ωB97M-V//r2SCAN+rVV10 run on α-cristobalite SiO2(101) with 4.9 single silanols per nm², etch step (*O)Si(OH)3 + H2O(g) + H2O(g) → *OH + H2O(g) + Si(OH)4(g) (H2O breaking the last Si-O back bond, with a second H2O as the proton's relay; once the site has reacted with 2 H2O), 1.63 nm² cell (remark: r2SCAN+rVV10 missed its lab check on barriers; a higher saddle may lie on the way; the saddle covers only a later part of the step; the saddle covers only part of the step) finished: reverse barrier (from the adsorbed products) = 2.19 eV
r2SCAN+rVV10 run on Sb_2O≡Ga• centre near the interface of Al2O3 on Ga-terminated GaSb(001), 0.2 Å into the GaSb from interface 1, the upper cation-terminated (001) face of GaSb against Al2O3, total charge 0, reaction: Ga• + H2 → Ga-H + H (remark: one path at one site in one model; the released atom ends up bonded, not free; the products have a lower arrangement; not checked against measurements) finished: reverse barrier = 0.76 eV, reaction energy (final less initial state) = 0.48 eV
HSE06-D3(BJ)//r2SCAN+rVV10 run on mono-H-terminated Si(111), one H per top-layer Si, etch step (*Si)GeBr3 + H(g) → *Si• + GeHBr3(g) (H• breaking the last Ge-Si back bond, from the Ge side), A = 1.15 nm² per surface cell (remark: this method missed its lab check on barriers; its electronic state is in doubt; semilocal DFT tends to lower or remove radicals' barriers; the saddle covers only a later part of the step; the saddle covers only part of the step) finished: reverse barrier (from the adsorbed products) = 0.81 eV
HSE06 run on Si dangling bond backed by two O and one Si near the SiO2/Si(110) interface, 1.4 Å into the amorphous SiO2 from interface 1, total charge +1, reaction: Si-H → bare Si + H in a nearby bond (remark: one path at one site in one model; this method missed its lab check) finished: reverse barrier = 0.54 eV
HSE06-D3(BJ)//r2SCAN+rVV10 run on (100)-(2×1) Si0.5Ge0.5 with one Cl on each dimer atom, etch step (*Ge)(*Si)SiCl2 + HCl(g) → (*Si)SiCl3 + *GeH (HCl breaking the Si-Ge back bond; once the site has reacted with 1 HCl), A = 1.22 nm² per surface cell (remark: r2SCAN+rVV10 missed its lab check on barriers; includes the strain of a crowded layer; one random arrangement of the alloy; other bonds change too) finished: reverse barrier = 0.77 eV
HSE06 run on an As dangling bond (backed by one Al, one Ga and one In) near the interface of Al2O3 on As-terminated In0.5Ga0.5As(001), 1.1 Å into the In0.5Ga0.5As from interface 1, the upper As-terminated (001) face of In0.5Ga0.5As against Al2O3, total charge +1, reaction: As-H → bare As + H in a nearby bond (remark: one path at one site in one model; the bonds that change differ from those named; may include a change elsewhere in the stack; not checked against measurements) finished: reverse barrier = 0.69 eV
LC-ωPBE run on Si(001)/Si4O5N2 system, Si dangling bond (backed by three Si, a model of the Pb1 centre) near the interface, 1.0 Å into the Si from interface 2, total charge 0, reaction: Si• + H2O → Si-OH + H (remark: one path at one site in one model; the bonds that change differ from those named; the released atom ends up bonded, not free; not checked against measurements) finished: reverse barrier = 0.51 eV
HISS run on Si DB with Si_2O backbonding near the interface of HfO2/SiO2/Si(001), 0.6 Å into the Si from interface 1, the upper (001) face of Si against SiO2, total charge +1, reaction: Si-H + H in a bond of the channel → bare Si + H2 (remark: one path at one site in one model; the same calculation in HSE06 missed its lab check) finished: reverse barrier = 0.78 eV
RPBE//r2SCAN+rVV10 run on amorphous Si3N4 substrate covered with NH2 at 4.3 per nm² and NH at 4.3 per nm², etch step (*N)SiF3 + HF(g) + NH3(g) → *NH + NH3(g) + SiF4(g) (HF breaking the last Si-N back bond, with NH3 as the proton's relay; once the site has reacted with 2 HF; the site also has a dative bond to *NH2), pentacoordinate Si, starting bonds 1.61/1.61/1.63 Å to F and 1.73/2.15 Å to N, dissociation of the 1.73 Å bond, 1.16 nm² per cell (remark: r2SCAN+rVV10 missed its lab check on barriers; a higher saddle may lie on the way; its edge-sharing tetrahedra may be unusually reactive; one patch of a glass that a learned potential made; one site of one small amorphous model; the by-product is still bonded; the surface is metastable, as it has a lower form) finished: reverse barrier (from the adsorbed products) = 1.35 eV
r2SCAN+rVV10 run on clean m-HfO2(-111), etch step *HfF + HF(g) → *HfF-F + H (on 1 O) (HF splitting its H-F bond; once the site has reacted with 1 HF), A = 1.31 nm² per surface cell (remark: not checked against measurements; a higher saddle may lie on the way; the saddle covers only a later part of the step; the saddle covers only part of the step) finished: reverse barrier = 0.05 eV
r2SCAN run on SiO2 on Si0.75Ge0.25(001) strained to Si, Si dangling bond (backed by two Si and one Ge, a centre of the Pb family) near the interface, 0.9 Å into the Si0.75Ge0.25 from interface 1, total charge 0, reaction: Si-H + H2O → Si-OH + H2 (remark: one path at one site in one model; an end point may not be fully relaxed; not checked against measurements) finished: reverse barrier = 1.81 eV
HSE06 run on near-interface Si dangling bond with three C back-bonds at SiO2/4H-SiC(11-20), 0.8 Å into the 4H-SiC from interface 2, total charge +1, reaction: Si-H + H in a bond of the channel → bare Si + H2 (remark: one path at one site in one model; an end point may not be fully relaxed; a higher saddle may be missing; more than one step, with one saddle converged; this method missed its lab check) finished: reverse barrier = 1.16 eV
RPBE run on regular Ga-O bond near the interface of amorphous Al2O3 on β-Ga2O3(-201), 1.8 Å into the β-Ga2O3 from interface 1, total charge 0, reaction: Ga-O + H2 → Ga-H + H-O (remark: one path at one site in one model; an end point may not be fully relaxed; the products have a lower arrangement; not checked against measurements) finished: reverse barrier = 0.18 eV
r2SCAN run on a regular Zn-O bond near the interface of amorphous Al2O3 on amorphous In3GaZn2O8, 0.6 Å into the amorphous In3GaZn2O8 from interface 2, total charge 0, reaction: Zn-O + H2 → Zn-H + H-O (remark: one path at one site in one model; may include a change elsewhere in the stack; not checked against measurements) finished: reverse barrier = 1.03 eV
HISS run on regular In-O bonding site near the all-amorphous interface of Al2O3 on InGaZnO4, 3.3 Å into the amorphous InGaZnO4 from interface 2, total charge 0, reaction: In-O + H2 → In-H + H-O (remark: one path at one site in one model; may include a change elsewhere in the stack; the products have a lower arrangement; not checked against measurements) finished: reverse barrier = 0.34 eV, reaction energy (final less initial state) = 0.71 eV
r2SCAN run on an O vacancy near the interface of HfO2/SiO2 on Si0.75Ge0.25(001) strained to Si, 0.3 Å into the Si0.75Ge0.25 from interface 1, the upper (001) face of Si0.75Ge0.25 against SiO2, total charge +1, reaction: Si-H-Si → Si-Si + H on a nearby anion (remark: one path at one site in one model; the products have a lower arrangement; not checked against measurements) finished: reverse barrier = 1.33 eV, reaction energy (final less initial state) = 0.90 eV